Simulation summary

HfPdSi (#62), neutral H at an interstitial site, 24-atom cell / r2SCAN+SOC / calculated gap between filled and empty levels 0.000 eV
BaTiO3 (#20), Fe incorporated on the Ti sublattice (site 1 of 2), 1 in 6 / GGA-PBEsol / calculated gap between filled and empty levels 0.000 eV
ZrSnS2Se2 (#12), Sb incorporated on the Sn sublattice, 1 in 6 / HSE06+D3(BJ) / calculated gap between filled and empty levels 0.000 eV
V5O12 (#1), Ti incorporated on the vanadium sublattice (site 5 of 5), 10% Ti / HSEsol / calculated gap between filled and empty levels 1.912 eV / net spin moment of the cell 1 μB / largest spin moment on one atom 0.952 μB